Simulation summary

compound & symmetry & case & functional & nucleus-to-nucleus film thickness excluding hydrogen atoms [Å] & smallest separation between two non-hydrogen atoms [Å] \\
\hline
orthorhombic ordered Sn$_{0.25}$Si$_{0.25}$Ge$_{0.5}$ & Pmc2$_{1}$ & (010) facet, 7.1 Å film, hydrogen-capped & r²SCAN & 4.631 & 2.391 \\
orthorhombic ordered Ge$_{0.25}$Si$_{0.75}$ & Pmmn & (100) facet, 11.7 Å film, hydrogen-capped & HSE06 & 9.717 & 2.341 \\
SiGe & Pnnm & (010) surface, 11.8 Å film, hydrogen-capped & HSE06 & 9.773 & 2.341 \\
monoclinic Sn$_{3}$GeSi$_{2}$ & Cm & (010) facet, 4.2 Å film, hydrogen-capped & r²SCAN & 2.362 & 2.378 \\
hexagonal ordered Sn$_{0.5}$Ge$_{0.5}$ & P6$_{3}$/mmc & (10$\bar{1}$0) facet, 11.2 Å film, hydrogen-capped & r²SCAN & 9.875 & 2.444 \\
monoclinic ordered Sn$_{0.4}$Ge$_{0.2}$Si$_{0.4}$ & C2/m & (001) facet, 11.5 Å film, hydrogen-capped & PBEsol & 10.35 & 2.357 \\